r2SCAN+rVV10 run on α-cristobalite SiO2(101) with 4.9 single silanols per nm², loss peak (mostly the O-H stretch of weakly hydrogen-bonded OH bonded to Si; the lower in wavenumber of 2 such) in the infrared difference spectrum (after less before, reacting groups only, field normal to the surface, 20 cm-1 line width) of the step O-H* + SiMe3(OMe) → O-SiMe2(OMe)* + CH4, 1.6 nm² cell (remark: such values missed their lab check in r2SCAN+rVV10; the product may have lower forms) finished: harmonic frequency = 3696 cm-1
DD-PBE0 on HSE06 geometries run on ZrHfO₄ in #7, Co-on-Hf substitution (Co_Hf), polar orthorhombic phase, Hf and Zr in alternate (001) planes, charge -1, spin 2, about C1 symmetry, nucleus: Zr with 7 O at 2.00 to 2.29 Å, 3.54 Å from the atom with the most spin finished: Voronoi atomic spin population ρ = 0.006 electrons
DD-PBE0 on HSE06 geometries run on monoclinic HfO2 in P21/c, Ca on Hf's site next to Nb on Hf's site, charge 0, spin 1/2, about C1 symmetry, nucleus: Hf with 7 O at 2.04 to 2.25 Å, 3.79 Å from the atom with the most spin (remark: this charge is never the stable one) finished: Voronoi atomic spin population ρ = -0.001 electrons
rev-vdW-DF2 run on (2×1)-reconstructed Si(100) surface with each dimer atom capped by a single H, band of the antisymmetric C-H stretch of CH3 bonded to C (the lower in wavenumber of 2 such; 4 modes per cell) at the reacting site after the step Si-H* + Ir(acac)3 → Si-Ir(acac)2* + Hacac, 1.2 nm² cell (remark: the product may have lower forms) finished: intensity-weighted mean harmonic frequency = 3002 cm-1
PBEsol on HSE06 geometries run on sinoite (Si₂N₂O), B–Al complex (B_Si–Al_Si), charge -1, spin 1/2, about C1 symmetry, nucleus: O with 2 Si at 1.62 to 1.63 Å, 2.72 Å from the atom with the most spin finished: isotropic ¹⁷O hyperfine constant A_iso = -0.22 MHz, ¹⁷O anisotropic hfi parameter (A∥ − a)/2 = -4.23 MHz, C_Q(¹⁷O) = -5.12 MHz, Voronoi atomic spin population ρ = 0.024 electrons
r2SCAN+rVV10 run on hydroxylated α-Al2O3(0001), with 15.3 bridging OH per nm², band of the symmetric Al-O stretch of OH bonded to two Al and Hf (mixed with the symmetric Hf-O stretch of OH bonded to Hf; one mode per cell) at the reacting site before the step O-H* + O-Hf(OH)3* → (O)2Hf(OH)2* + H2O (earlier: HfCl4 binds at O-H and loses Cl as HCl, then H2O replaces the grafted group's Cl with OH, releasing HCl (three times)), 1.4 nm² cell (remark: such values missed their lab check in r2SCAN+rVV10; less sure, as it couples to atoms that were held) finished: harmonic frequency = 618 cm-1, harmonic frequency of the deuterated isotopologue (D replacing H) = 596 cm-1
ωB97M-V/C-PCM//B3LYP-D4 run on Ge–O bond cleavage in Ge(OH)₃-OGe(OH)₃ (a cluster model of GeO₂) by HF in aqueous solution, 2 further explicit waters, etchant at 1 mol/L, associative path (remark: this method missed its lab check) finished: Gibbs energy change ΔG for forming the prereaction complex from the separated reactants at 25 °C = 27.6 kJ/mol, Gibbs free energy difference ΔG at 25 °C of transition state 1 (Ge-F formation accompanied by H transfer) with respect to the sum of the isolated reactants = 47.9 kJ/mol, Gibbs free energy of the first intermediate (adduct) relative to the separated reactants at 25 °C = 30.6 kJ/mol, relative free energy at 25 °C of the adduct formed as the second intermediate, with the sum of the isolated reactants set to zero = 10.5 kJ/mol, Gibbs free energy change from the separated reactants to the product complex at 25 °C = 20.7 kJ/mol
ωB97X-D3(BJ) run on product complex of the gas-phase ligand exchange Ga(CH3)3 + Al(N(CH3)2)3 → Ga(N(CH3)2)(CH3)2 + Al(N(CH3)2)2(CH3), singlet finished: entropy difference ΔS vs. free reactants (298 K, 1 bar) = -213.7 J/(mol K), length of the additional Ga-N bond between the two reactants = 2.03 Å, Mayer bond order of the extra gallium–nitrogen bond connecting the two reactant fragments = 0.58, net Hirshfeld charge on the first reactant moiety = -0.14 e